Computed values

orthorhombic NbV2C [Cmcm]
functional: vdW-DF3-opt2
formation energy per atom: -0.42 eV atom⁻¹

trigonal Cs3AgMoWO8 [P3m1]
functional: PBEsol
formation energy per atom: -1.94 eV atom⁻¹

rhombohedral Hg2Cd3S2Te3 [R3m]
functional: optB88-vdW
remark: doubtful: it includes the strain energy of another functional's geometry
formation energy per atom: -0.32 eV atom⁻¹

tetragonal CsRbNa2Se2 [P4mm]
functional: LDA
remark: doubtful: it includes the strain energy of another functional's geometry
formation energy per atom: -1.13 eV atom⁻¹

cubic FeGaSn [F-43m]
functional: rSCAN
remark: not the ground state; doubtful
formation energy per atom: 0.34 eV atom⁻¹

tetragonal MoNi6In [P4/mmm]
functional: PBEsol
formation energy per atom: -0.10 eV atom⁻¹

rhombohedral InGa2AlAs4 [R3m]
functional: MS2
remark: doubtful: it includes the strain energy of another functional's geometry
formation energy per atom: -0.36 eV atom⁻¹

cubic K3NbSe4 [I-43m]
functional: PBEsol
formation energy per atom: -1.05 eV atom⁻¹